derived from HSE06, and from the study of doping limits (r²SCAN, against HSE06's band edges) gives α-rhombohedral boron a width of the Fermi-level window between the doping limits of 3.55 eV.